Calculated properties

When a (1 1 0)-oriented surface of CuBi3O6 in No. 10 (t_film = 9.5 Å) is calculated with r2SCAN, the electron affinity is 5.01 eV.
When the (11-20) surface of CaZrP2 in R3m (5.7 Å film) is calculated with PBEsol, the electron affinity is 3.92 eV.
When a sheet of BiIn3Sb2Te9 in Cm (2 layers) is calculated with r2SCAN+D3(BJ) (remark: doubtful), the electron affinity is 4.95 eV.
We ran r2SCAN on a (1 0 0)-oriented surface of Sr2Zn3As2O2 in No. 139 (t_film = 8.1 Å) and found that its electron affinity is 3.08 eV.
When a (0 0 1)-oriented surface of BaCdS2 in No. 62 (t_film = 13.8 Å) is calculated with HSE06, the electron affinity is 3.43 eV.
When a (11-20)-oriented surface of Pb2CdSnSe4 in No. 160 (t_film = 10.5 Å) is calculated with HSE06, the electron affinity is 3.94 eV.
We ran mBEEF on a (0 1 0)-oriented surface of NaAuI3 in No. 12 (t_film = 8.1 Å) and found that its electron affinity is 5.46 eV.
We ran LDA on a nanosheet of HfPt3Se8 in No. 12 (number of layers: 1) and found that its electron affinity is 4.81 eV.
When a (11-20)-oriented surface of CsSrSbBr6 in No. 149 (t_film = 15.2 Å) is calculated with PBEsol (remark: doubtful: the cells may differ in a second way, such as a distortion that only some of them made, so their differences needn't come from the stated change), the electron affinity is 3.66 eV.
We ran PBEsol on a (0 1 0)-oriented surface of Cd5S2SeTe2 in No. 8 (t_film = 4.3 Å) and found that its electron affinity is 3.63 eV.
We ran PBEsol on a (11-20)-oriented surface of Sc2Te3 in No. 148 (t_film = 14.1 Å) and found that its electron affinity is 4.97 eV.
When a (0 0 1)-oriented surface of rock-salt KBr in No. 225 (t_film = 19.7 Å) is calculated with PBEsol, the electron affinity is 1.65 eV. Experimentally, KBr (Fm-3m) has an electron affinity of 0.5 eV (single crystal, from Ag vacuum threshold minus Ag contact barrier, internal photoemission threshold).
We ran PBEsol+D3(BJ) on a nanosheet of SbSeCl in No. 12 (number of layers: 4) and found that its electron affinity is 5.00 eV.
We ran r2SCAN+rVV10 on a nanosheet of Pt3SeS5 in No. 8 (number of layers: 2) (remark: doubtful) and found that its electron affinity is 4.50 eV.
When a (1 0 0)-oriented surface of Cs2AuH5 in No. 107 (t_film = 12.4 Å) is calculated with HSEsol, the electron affinity is 1.29 eV.
We ran optB88-vdW on a sheet of YSiTe3 in P-31m (1 layer) and found that its electron affinity is 4.77 eV.
When a (1 1 0)-oriented surface of SrScCuTe3 in No. 63 (t_film = 4.0 Å) is calculated with r2SCAN, the electron affinity is 3.79 eV.
When a (10-10)-oriented surface of MgCuP in No. 189 (t_film = 21.7 Å) is calculated with r2SCAN+rVV10, the electron affinity is 2.95 eV.
We ran BLYP on a (0 1 0)-oriented surface of AlBN2 in No. 7 (t_film = 16.9 Å) and found that its electron affinity is 1.80 eV.
We ran mBEEF on the (11-20) surface of CdAl4Sb4S in R3m (6.5 Å film) and found that its electron affinity is 4.79 eV.
When a (1 0 0)-oriented surface of LiCl2 in No. 2 (t_film = 17.5 Å) is calculated with SG4, the electron affinity is 4.15 eV.
When a film, in (11-20) orientation, of Rb2YScS4 (approximately 8 Å thick, with K on the outermost Rb sites) is calculated with HSE06, the electron affinity is 1.92 eV.
We ran r2SCAN on a (1 0 0)-oriented surface of SnGe2 in No. 12 (d_slab = 18.9 Å, hydrogen termination) and found that its electron affinity is 4.13 eV.
We ran r2SCAN on a film, in (001) orientation, of ZrS2 (≈13-Å-thick layer) and found that its electron affinity is 5.33 eV.
We ran r2SCAN on a (0 1 0)-oriented surface of Sr4SbBr5 in No. 12 (t_film = 9.2 Å) and found that its electron affinity is 2.41 eV.
When a (1 1 0)-oriented surface of half-Heusler ScNiBi (t_film = 4.4 Å) is calculated with r2SCAN, the electron affinity is 3.39 eV.
When a (0 0 1)-oriented surface of K4InBr5 in No. 87 (t_film = 9.8 Å) is calculated with MS-B86bl, the electron affinity is 1.51 eV.
We ran rVV10 on a nanosheet of BiAs3S6 in No. 11 (number of layers: 2) and found that its electron affinity is 4.61 eV.
We ran HISS on a nanosheet of GaAlSeS in No. 164 (number of layers: 2) and found that its electron affinity is 4.29 eV.
When the (11-20) surface of Cd3ZnS3Te in P3m1 (6.2 Å film) is calculated with PBEsol, the electron affinity is 3.88 eV.
We ran HSE06 on a (11-20)-oriented surface of MgCd2ZnS4 in No. 160 (t_film = 8.0 Å) and found that its electron affinity is 3.60 eV.
We ran EV93 on a nanosheet of CaSb2O4 in No. 12 (number of layers: 1) and found that its electron affinity is 1.42 eV.